orthorhombic Ba₃Al₂Sn₂ (space group Immm) was studied in r2SCAN, where its per cent change in a-axis length for a unit-cell volume change of 1 per cent equals 0.27, its percentage b-axis strain at 1% volumetric strain equals 0.38 and its percent change in lattice parameter c per 1% change in volume equals 0.35.
rhombohedral FeBr₃ (space group R3̄) (temp. 300 K) was studied in r²SCAN+U+rVV10, where its median mean free path (MFP) of heat-conducting phonons equals 20 nm, its median group velocity of heat-carrying phonons equals 1.7 km/s and its thermal-conductivity-weighted median phonon lifetime equals 10 ps.
Electrons in Cd2ZnS3 (space group Imm2) was studied in r²SCAN+SOC, where its thermopower at 900 K for a doping level of 1e+18 cm⁻³ equals -415 μV/K, its thermopower at 900 K for a doping level of 1e+19 cm⁻³ equals -225 μV/K and its thermopower at 900 K for a doping level of 1e+20 cm⁻³ equals -82 μV/K.
Within r²SCAN+U, delafossite CuCoO₂ (space group R3̄m) (temp. 300 K) is found to have a phonon frequency below which 50% of the heat is carried for a grain size of 100 nm of 203 1/cm and a phonon frequency below which 90% of the heat is carried for a grain size of 100 nm of 335 1/cm.